Formula & System & Theory & Remark & Result \\
\hline
amorphous oxide of In and Zn in the atomic ratio 2:1 & In atom (bonded to 5 O; 3.95 Å from the defect) at an O vacancy holding one H (charge +1; as H on metal; the missing O was bonded to 3 In and 1 Zn; nearest metals Zn at 2.0 Å, In at 2.1 Å, In at 2.2 Å, In at 2.8 Å and In at 3.5 Å) & DFT (r2SCAN) & such values missed their lab check, which had only other elements; a learned potential made the glass & quadrupole coupling C_Q of ¹¹⁵In 178 MHz; field-gradient asymmetry η 0.40 \\
amorphous oxide of In and Ga in the atomic ratio 2:1 & In atom (bonded to 7 O; 2.36 Å from the defect) at interstitial H (charge -1; as a hydroxyl; nearest metals In at 2.1 Å, In at 2.4 Å, In at 2.4 Å, In at 2.7 Å and In at 2.8 Å) & LAK on r2SCAN geometries & such values missed their lab check, which had only other elements; a learned potential made the glass; the structure isn't a minimum in HSE06; it may ionize in a larger cell; metals trap two of the electrons, and in HSE06 such forms are almost never as stable as charge +1; the sign means little, as η is near 1 & quadrupole coupling C_Q of ¹¹⁵In -147 MHz \\